r2SCAN+rVV10 predicts that polar o-HfO2 with 25% of the cations replaced by Zr (stress-free, one quasi-random Hf24Zr8O64 cell, uniform polarization reversal with the polar and spacer layers swapping roles) has a mean displacement of the anion sublattice relative to the cation sublattice of 0.573 Å and a path-averaged dynamical charge of the anion of -1.95 e.

r2SCAN+rVV10 gives Pca2₁ ZrO2 with 3.12% Ca on cation sites, compensated by vacancies on 1.56% of O sites ((111) film at -2% biaxial strain, one quasi-random Zr31CaO63 cell, uniform polarization reversal with the polar and spacer layers swapping roles) a mean displacement of the anion sublattice relative to the cation sublattice of 0.555 Å and a path-averaged dynamical charge of the anion of -1.98 e.

r2SCAN+rVV10 gives polar orthorhombic (Pca21) HfO2 ((101) film at -1% biaxial strain, uniform polarization reversal with oxygen crossing the cation planes, through Pbcm) a mean displacement of the anion sublattice relative to the cation sublattice of 0.674 Å and a path-averaged dynamical charge of the anion of -2.04 e.

r2SCAN+rVV10 gives polar orthorhombic (Pca21) HfO2 with La on 6.25% of the cation sites, Gd on 6.25% of the cation sites and compensating vacancies on 3.12% of the O sites (stress-free, one quasi-random Hf28La2Gd2O62 cell, uniform polarization reversal with oxygen crossing the cation planes, through Pbcm) a mean displacement of the anion sublattice relative to the cation sublattice of 0.780 Å and a path-averaged dynamical charge of the anion of -2.01 e.